Computed values

Calculations on SnHf3O8 (space group P2) with r2SCAN+rVV10 (remark: doubtful: it includes the strain energy of another functional's geometry) yield an enthalpy of formation of -3.5 eV atom⁻¹.
Calculations on ordered In0.8Ga0.2As (space group R3m) with PBE+D4 (remark: doubtful: it includes the strain energy of another functional's geometry) yield an enthalpy of formation of -0.2 eV atom⁻¹.
With DFT-PBEsol, we obtain for Cs2AgBiI5Br (space group I4mm) an enthalpy of formation of -1.1 eV atom⁻¹.
Calculations on GeSiO4 (space group C2) with MACE-MPA-0 (machine-learned potential) yield an enthalpy of formation of -2.4 eV atom⁻¹.
With PET-MAD-S 1.6 (machine-learned potential), we obtain for HfScW2VMo (space group Cm) an enthalpy of formation of -0.1 eV atom⁻¹.
Calculations on ZnCdIn4S8 (space group F-43m) with PBEsol+D3 yield an enthalpy of formation of -0.7 eV atom⁻¹.
Calculations on Al6As2PSb3 (space group Cm) with PET-OMat-S (machine-learned potential) yield an enthalpy of formation of -0.3 eV atom⁻¹.
Calculations on Co4HfZrSiGe3 (space group Amm2) with DFT-PBE yield an enthalpy of formation of -0.5 eV atom⁻¹.